Compound & Space group & Case & Functional & Energy of a vacancy of O with the RPA's correction [eV] \\
\hline
LaZnGeO & P4/nmm & neutral missing oxygen atom (v$_{O}$) & r2SCAN with the RPA's correction & 4.68 \\
KNaTiO$_{3}$ & C2/c & neutral missing oxygen atom (v$_{O}$) & r2SCAN with the RPA's correction & 6.11 \\
thortveitite-type scandium pyrogermanate & - & neutral missing oxygen atom (v$_{O}$) & r2SCAN with the RPA's correction & 3.12 \\
cubic BaSnO3 & Pm-3m & neutral O vacancy & r2SCAN with the RPA's correction & 4.74 \\